Simulation summary

Within r2SCAN, Ti2VC3 (titanium vanadium carbide) (space group Immm) is found to have an average Bader volume of Ti of 7.6 Å^3, an average Bader volume of V of 7.7 Å^3 and an average Bader volume of C of 11.7 Å^3.
the Ca-Ir-Al compound Ca2Ir2Al (space group Immm) was studied in r2SCAN, where its average Bader volume of Ca equals 13.5 Å^3, its average Bader volume of Ir equals 32.5 Å^3 and its average Bader volume of Al equals 10.1 Å^3.
Within r2SCAN, Li3U2PuS6 (lithium uranium plutonium sulfide) (space group C2/m) is found to have an average Bader volume of Li of 4.0 Å^3, an average Bader volume of U of 20.5 Å^3, an average Bader volume of Pu of 20.6 Å^3 and an average Bader volume of S of 30.5 Å^3.
BaMn2Ge2 (space group I4/mmm) was studied in r2SCAN, where its average Bader volume of Ba equals 25.5 Å^3, its average Bader volume of Mn equals 15.8 Å^3 and its average Bader volume of Ge equals 26.3 Å^3.
Within r²SCAN+rVV10, RbSc5Se8 (rubidium scandium selenide) (space group C2/m) is found to have an average Bader volume of Rb of 29.8 Å^3, an average Bader volume of Sc of 10.7 Å^3 and an average Bader volume of Se of 34.0 Å^3.
the Ti-Mo-Ga compound Ti3MoGa4 (space group Pmn2_1) was studied in r2SCAN, where its average Bader volume of Ti equals 11.4 Å^3, its average Bader volume of Mo equals 18.7 Å^3 and its average Bader volume of Ga equals 17.5 Å^3.
Within r²SCAN+rVV10, C24H20BRb (space group I-42m) is found to have an average Bader volume of Rb of 25.4 Å^3, an average Bader volume of B of 2.3 Å^3, an average Bader volume of C of 11.6 Å^3 and an average Bader volume of H of 7.0 Å^3.
the Nb-Pd-Ag compound NbPd2Ag (space group P4/mmm) was studied in r2SCAN, where its average Bader volume of Nb equals 13.8 Å^3, its average Bader volume of Pd equals 17.2 Å^3 and its average Bader volume of Ag equals 16.3 Å^3.
Within r2SCAN, Pd5AuP2 (palladium gold phosphide) (space group Immm) is found to have an average Bader volume of Pd of 15.7 Å^3, an average Bader volume of Au of 20.8 Å^3 and an average Bader volume of P of 12.7 Å^3.
Within r2SCAN, the La-Mg-Pt-Al compound La2MgPt3Al4 (space group P-4m2) is found to have an average Bader volume of La of 22.0 Å^3, an average Bader volume of Mg of 6.7 Å^3, an average Bader volume of Pt of 35.0 Å^3 and an average Bader volume of Al of 11.7 Å^3.
KZrPS5 (space group C2/m) was studied in r²SCAN+rVV10, where its average Bader volume of K equals 22.9 Å^3, its average Bader volume of Zr equals 12.7 Å^3, its average Bader volume of P equals 10.1 Å^3 and its average Bader volume of S equals 32.4 Å^3.
Rb3UTe4 (rubidium uranium telluride) (space group P2/c) was studied in r²SCAN+rVV10, where its average Bader volume of Rb equals 31.0 Å^3, its average Bader volume of U equals 22.5 Å^3 and its average Bader volume of Te equals 54.7 Å^3.
Within r²SCAN+U, Tl2CuCl3F (space group Immm) is found to have an average Bader volume of Tl of 30.9 Å^3, an average Bader volume of Cu of 10.0 Å^3, an average Bader volume of Cl of 27.8 Å^3 and an average Bader volume of F of 13.7 Å^3.
CaCuScTeS2 (space group Cmcm) was studied in r2SCAN, where its average Bader volume of Ca equals 14.4 Å^3, its average Bader volume of Cu equals 13.4 Å^3, its average Bader volume of Sc equals 10.8 Å^3, its average Bader volume of Te equals 37.6 Å^3 and its average Bader volume of S equals 29.8 Å^3.
Within r2SCAN, orthorhombic Ca2Ge is found to have an average Bader volume of Ca of 16.4 Å^3 and an average Bader volume of Ge of 50.6 Å^3.
ZnSbBO5 (space group C2/c) was studied in r2SCAN, where its average Bader volume of Zn equals 10.2 Å^3, its average Bader volume of Sb equals 8.6 Å^3, its average Bader volume of B equals 1.2 Å^3 and its average Bader volume of O equals 12.4 Å^3.
Fe4RhPd5 (space group C2/m) was studied in r2SCAN, where its average Bader volume of Fe equals 10.9 Å^3, its average Bader volume of Rh equals 16.1 Å^3 and its average Bader volume of Pd equals 15.9 Å^3.
the Ba-Rh-Sn compound Ba3Rh4Sn16 (space group I4/mmm) was studied in r2SCAN, where its average Bader volume of Ba equals 29.8 Å^3, its average Bader volume of Rh equals 23.0 Å^3 and its average Bader volume of Sn equals 27.9 Å^3.
La3Ni2Al3 (space group Cmcm) was studied in r2SCAN, where its average Bader volume of La equals 24.8 Å^3, its average Bader volume of Ni equals 24.6 Å^3 and its average Bader volume of Al equals 19.0 Å^3.
Within r²SCAN+rVV10, C16H16N2O2S (space group P-1) is found to have an average Bader volume of C of 9.8 Å^3, an average Bader volume of H of 6.1 Å^3, an average Bader volume of O of 15.8 Å^3, an average Bader volume of N of 12.8 Å^3 and an average Bader volume of S of 30.8 Å^3.
Sm2Ir3Ge5 (samarium iridium germanide) (space group Ibam) was studied in r2SCAN, where its average Bader volume of Sm equals 17.9 Å^3, its average Bader volume of Ir equals 22.0 Å^3 and its average Bader volume of Ge equals 16.1 Å^3.
K2LiCuCl6 (potassium lithium copper chloride) (space group P2_1/c) was studied in r²SCAN+rVV10, where its average Bader volume of K equals 20.8 Å^3, its average Bader volume of Li equals 3.7 Å^3, its average Bader volume of Cu equals 10.0 Å^3 and its average Bader volume of Cl equals 29.8 Å^3.
Within r2SCAN, Ca2HgAsP (space group Cmc2_1) is found to have an average Bader volume of Ca of 14.6 Å^3, an average Bader volume of Hg of 25.7 Å^3, an average Bader volume of As of 34.4 Å^3 and an average Bader volume of P of 33.6 Å^3.
PdIrO4 (space group I41md) was studied in r2SCAN, where its average Bader volume of Pd equals 11.3 Å^3, its average Bader volume of Ir equals 11.7 Å^3 and its average Bader volume of O equals 10.4 Å^3.
MgGeTeO6 (space group P-31c) was studied in r2SCAN, where its average Bader volume of Mg equals 5.1 Å^3, its average Bader volume of Ge equals 6.0 Å^3, its average Bader volume of Te equals 8.3 Å^3 and its average Bader volume of O equals 13.0 Å^3.
AgCo3(HPO4)2(PO4) (space group C2/c) was studied in r²SCAN+U, where its average Bader volume of Ag equals 17.6 Å^3, its average Bader volume of Co equals 9.4 Å^3, its average Bader volume of H equals 1.2 Å^3, its average Bader volume of P equals 2.8 Å^3 and its average Bader volume of O equals 13.4 Å^3.
Sc6FeSb2 (scandium iron antimonide) (space group P-62m) was studied in r2SCAN, where its average Bader volume of Sc equals 14.0 Å^3, its average Bader volume of Fe equals 37.1 Å^3 and its average Bader volume of Sb equals 39.3 Å^3.
TaNbCAs (space group P-3m1) was studied in r2SCAN, where its average Bader volume of Ta equals 12.5 Å^3, its average Bader volume of Nb equals 12.5 Å^3, its average Bader volume of C equals 11.9 Å^3 and its average Bader volume of As equals 20.3 Å^3.
Within r2SCAN, the V-Fe-Al compound V3Fe4Al (space group Pmmm) is found to have an average Bader volume of V of 10.4 Å^3, an average Bader volume of Fe of 15.2 Å^3 and an average Bader volume of Al of 7.9 Å^3.
CoCr2SeS3 (space group Imm2) was studied in r2SCAN, where its average Bader volume of Co equals 13.4 Å^3, its average Bader volume of Cr equals 9.8 Å^3, its average Bader volume of Se equals 25.2 Å^3 and its average Bader volume of S equals 22.8 Å^3.
Within r2SCAN, UNp2HfN4 (uranium neptunium hafnium nitride) (space group P2/m) is found to have an average Bader volume of U of 16.7 Å^3, an average Bader volume of Np of 18.0 Å^3, an average Bader volume of Hf of 11.3 Å^3 and an average Bader volume of N of 11.7 Å^3.
Within r2SCAN, the Hf-In-Ga compound Hf4In5Ga2 (space group P2/m) is found to have an average Bader volume of Hf of 17.3 Å^3, an average Bader volume of In of 23.9 Å^3 and an average Bader volume of Ga of 19.2 Å^3.